| Crystal | Symmetry | Theory | Calculated band gap [eV] |
|---|---|---|---|
| La2Ga2AlAs5 | I-4m2, #119 | DFT-HSE06 | 0.5 |